Calculated properties

* AuSb3O6 [P2/m, monoclinic], under 10 GPa: PBEsol electron effective mass m* 1.32 m_0